| Formula | Functional | Remark | Activation barrier from the adsorbed reactant [eV] |
|---|---|---|---|
| dissociation of adsorbed CHCHO into adsorbed CHCO and H on Ir(100) | r2SCAN+rVV10//rev-vdW-DF2 | the same calculation in rev-vdW-DF2 missed its lab check; the saddle has no imaginary mode on a rigid slab; the saddle is mainly another motion than the bond's breaking | 0.69 |